Simulation summary

With r²SCAN, we obtain for CaNiSb2 (P4/nmm) a lowest energy change on exchanging the positions of two dissimilar atoms of 1.50 eV. Calculations on Ba2CrO5 (C2/m) with G0W0@r2SCAN (with r2SCAN's spin-orbit coupling added) yield a calculated offset of the smallest direct gap above the band gap in G0W0 with SOC of 0.01 eV. With the study of doping limits (r2SCAN, against HSE06's band edges), we obtain for chalcopyrite copper aluminium disulphide an EF − EV at the p-type doping limit of -0.27 eV, an n-type pinning energy below the CBM of 1.47 eV and a min(n-type doping limit below CBM, p-type doping limit above VBM) of -0.27 eV. Calculations on monoclinic TaAg8Ge7Si8P24 (Cm) with r²SCAN yield a formation energy of -0.08 eV atom⁻¹. With PBE0, we obtain for cubic Ca6TiO8 (Fm-3m) a formation energy of -3.11 eV atom⁻¹. Calculations on monoclinic Fe2InO4 (C2/m) with r²SCAN yield a density of 5.85 g cm⁻³, a decomposition energy ΔEd (compound minus competing phases) of 42 meV/atom and a cohesive energy Ec of 4.94 eV atom⁻¹. With r²SCAN, we obtain for a (20-21)-oriented surface of hexagonal ordered Ta0.75Nb0.25C (P-6m2) a surface energy σ of 2.62 J/m^2. Calculations on hexagonal lutetium trichloride (P6_3/mmc) with r2SCAN+rVV10 yield a magnetic moment of 0.00 μ_B/atom. Calculations on a (132)-oriented surface of orthorhombic Zr3GeO (Cmcm) with r²SCAN yield an E_vac − EF of 3.45 eV. Calculations on Sr2P2O7 (Pnma) with r2SCAN+rVV10 yield a formation energy of -3.07 eV atom⁻¹. Calculations on the H_i defect in tetragonal WZnAl2 (I4/mmm) with r²SCAN yield an E_bind (single H interstitial) of -0.76 eV, a V(host + one H atom) − V(host) of 2.8 Å^3 and a H-induced change in net cell magnetic moment (one atom added) of 0.00 Bohr magnetons. Calculations on orthorhombic Cu2CdGeSe2S2 (Pmn2_1) with r²SCAN yield a cell volume per atom of 21.4 Å³ per atom. Calculations on the K_Ba defect in orthorhombic Ba2CdTe3 (Pnma) with the study of a defect (r2SCAN+rVV10, along one configuration coordinate) yield a defect Huang-Rhys factor S of 29.4 and a room-temperature linewidth of the acceptor emission band of 0.333 eV. With r²SCAN, we obtain for a (100)-oriented surface of tetragonal Ba3Sn2 (P4/mbm) a surface energy σ of 0.49 J/m^2. Calculations on Ni on Y's site in scheelite-type YVO4 (I41/a) with the study of a defect (r2SCAN, against HSE06's band edges) yield a defect formation enthalpy at mid-gap EF under the growth conditions most favourable to the defect of 1.82 eV. With r²SCAN, we obtain for Nb3S4 (P63/m) a formation energy of -1.31 eV atom⁻¹. With r2SCAN+rVV10, we obtain for orthorhombic yttrium tritelluride (Cmcm) a magnetic moment of 0.00 μ_B/atom. With r²SCAN, we obtain for trigonal DySnSbO6 (P312) a cell volume per atom of 13.1 Å³ per atom. With r2SCAN+rVV10, we obtain for a (11-20)-oriented surface of hexagonal ScAlCO (P6_3mc) an E_vac − E_VBM (semilocal DFT) of 4.29 eV and an EA (semi-local DFT) of 2.81 eV. With r²SCAN, we obtain for tetragonal LiAg7Al8S16 (I-4) a cell volume per atom of 21.0 Å³ per atom. Calculations on hexagonal MgNi6Ga6 (P6/mmm) with r²SCAN (remark: the magnetic order is undecided) yield a magnetic moment of 0.05 μ_B/atom. With r2SCAN+rVV10, we obtain for the neutral Va_In defect in tetragonal K2In7Bi (P4mm) (In-rich limit) a ΔEf of 0.43 eV. With r²SCAN, we obtain for orthorhombic Y2CdGe2 (Cmmm) a compression modulus of 70 GPa. Calculations on a (110)-oriented surface of orthorhombic BiTiNbO6 (Pna2_1) (against: TiO2) with r2SCAN+rVV10 (remark: about 0.7 eV more on a face of like energy) yield an E_vac − E_VBM (semilocal DFT) of 5.80 eV and an EA (semi-local DFT) of 3.06 eV.